compound & symmetry & theory & cell volume per atom [A^3/atom] \\
\hline
C13H14O3S & P-1 & r2SCAN+rVV10 & 9.3 \\